{"formula": "hexagonal Mg₂Si", "sg": "P6̄2m, no. 189", "xc": "PBEsol+D3", "electronic density of states near the Fermi level (within about 0.2 eV) [states/eV per atom]": 0.242}
{"formula": "trigonal Sn₂TiS₃Se₃", "sg": "P3m1, no. 156", "case": "at 2 GPa", "xc": "r2SCAN+rVV10", "average volume per atom [Å^3/atom]": 22.2}
{"formula": "trigonal WRe₂O₈", "sg": "P3̄m1, no. 164", "xc": "rVV10", "electronic density of states near the Fermi level (within about 0.4 eV) [states/eV per atom]": 0.368}
{"formula": "tetragonal CdSiN₂", "sg": "I4̄2d, no. 122", "case": "+2.4% biaxial strain in the (001) plane", "xc": "SOGGA", "computed smallest direct gap [eV]": 2.215}
{"formula": "rhombohedral FeCo₅Te₆", "sg": "R3̄, no. 148", "xc": "HSE06", "heat of formation [eV atom⁻¹]": 0.16}
{"formula": "K2Tl3InBr6", "sg": "C2", "case": "+1.5% biaxial strain in the (001) plane, other dimensions held", "xc": "HSE06", "computed band gap [eV]": 3.32}
{"formula": "hexagonal Cu₃C", "sg": "P6₃22, no. 182", "xc": "PBEsol", "average volume per atom [Å^3/atom]": 10.7}
{"formula": "rhombohedral Rb₂KAu₃Bi₂", "sg": "R3̄m, no. 166", "xc": "MACE-MPA-0 (machine-learned potential)", "elastic constant C44 [GPa]": 3.61, "ν_VRH": 0.402, "isotropic aggregate V_P [km/s]": 1.760, "isotropic aggregate V_S [km/s]": 0.713, "θ_D from the mean sound velocity [K]": 73.57}
{"formula": "irarsite (IrAsS)", "sg": "P213", "xc": "PBE0-1/3", "computed band gap [eV]": 3.89}
{"formula": "monoclinic ZnSiPSb", "sg": "Cc, no. 9", "xc": "HISS+SOC", "computed smallest direct gap [eV]": 1.628}
{"formula": "tetragonal CuSiP₂", "sg": "I4̄2d, no. 122", "xc": "r2SCAN", "heat of formation [eV atom⁻¹]": -0.18}
{"formula": "trigonal MgBeZn₂Se₄", "sg": "P3m1, no. 156", "xc": "PBEsol+U", "computed smallest direct gap [eV]": 2.048}
{"formula": "Co2AlGe", "sg": "P4/mmm", "case": "on the lattice of Co2AlSi", "xc": "PBEsol+SOC", "electronic density of states near the Fermi level (within about 0.2 eV) [states/eV per atom]": 0.429, "maximum site-projected spin moment [μ_B]": 0.574, "highest atom-resolved orbital moment m_L in absolute value [μ_B]": 0.018}
{"formula": "cubic Sr₂Rh", "sg": "Fm3̄m, no. 225", "xc": "MACE-MPA-0 (machine-learned potential)", "average volume per atom [Å^3/atom]": 33.6}
{"formula": "FrCsPb2F6", "sg": "Fm-3m", "case": "-2.4% biaxial strain in the (111) plane", "xc": "r2SCAN", "E_strain [meV/atom]": 4.125, "mean in-plane stress (negative in compression) [GPa]": -1.202}
{"formula": "Mn4AlC", "sg": "I422", "xc": "MS-B86bl", "computed band gap [eV]": 0.00}